Calculated properties

compound  symmetry  theory  result
HfSe2TaTe2  P-3m1, #164  r²SCAN+rVV10  density 8.162 g/cm³; mean distance to the nearest neighbour 2.730 Å; lattice constant a 3.723 Å; lattice constant c 13.09 Å; mean distance from the Ta site to its 6 nearest neighbours 2.794 Å
MgNiGa  I4mm  PBEsol  density 5.885 g/cm³; mean distance to the nearest neighbour 2.531 Å; lattice constant a 3.075 Å; lattice constant c 9.116 Å; mean distance from the Ni site to its 4 nearest neighbours 2.441 Å